Calculated properties

Q: What does DFT-r2SCAN give for Ca3Au2Ge4 [C2/m] (remark: metallic, and in good metals electrons carry most of the heat)?
A: The B/G ratio is 1.98, the longitudinal wave velocity is 3.99 km s⁻¹, the shear wave velocity is 2.19 km s⁻¹, the average sound speed v_avg is 2.44 km s⁻¹, the θD is 257 K and the lower limit of lattice thermal conductivity is 0.58 W/(m·K).

Q: What does DFT-r2SCAN give for orthorhombic YGe2 [Cmmm]?
A: The electric field gradient Vzz at Y is -3.34 ×10²¹ V/m² and the Y quadrupolar asymmetry parameter ηQ is 0.38.

Q: What does DFT-r2SCAN give for orthorhombic CaCrO4·H2O [Pbca]?
A: The effective mass of electrons is 13.00 m₀.

Task: estimate the r2SCAN+rVV10 result for orthorhombic LaIn2Bi3 [Cmmm].
Answer: La 5d partial density of states at the Fermi level per eV per La atom 0.48, La 4f partial density of states at the Fermi level per eV per La atom 0.11, In 5s partial density of states at the Fermi level per eV per In atom 0.065, In 5p partial density of states at the Fermi level per eV per In atom 0.17, Bi 6s partial density of states at the Fermi level per eV per Bi atom 0.027 and Bi 6p partial density of states at the Fermi level per eV per Bi atom 0.35

Q: What does r2SCAN+rVV10 give for CsGdMnS3 [Cmcm]?
A: The me*[001] is 1.6 m₀, the effective mass of electrons along the crystallographic a axis is 2.6 m₀ and the electron effective mass along [010] is 19 m₀.

Task: estimate the r2SCAN+U+rVV10 result for RbHgFe2Br8 [P-1].
Answer: number of 4p electrons per rubidium atom in filled states 6.0, rubidium 4p band centre (filled states only, valence band top at zero) -9.72 eV, number of 5d electrons per mercury atom in filled states 10, mercury 5d band centre (filled states only, valence band top at zero) -6.15 eV, number of 3d electrons per iron atom in filled states 6.1 and iron 3d band centre (filled states only, valence band top at zero) -4.76 eV

Q: What does r2SCAN+rVV10 give for orthorhombic BaYAuTeSe2 [Cmcm]?
A: The effective mass of electrons along the crystallographic a axis is 0.41 m₀, the me*[001] is 1.3 m₀ and the electron effective mass along [010] is 2.0 m₀.

Task: estimate the DFT-r2SCAN result for tetragonal Ti4IrPd [P4/mmm].
Answer: shear modulus G 76.7 GPa, Young's modulus 200 GPa, Poisson ratio 0.30, density 8.70 g/cc, K 168 GPa and elastic anisotropy (universal index) 0.98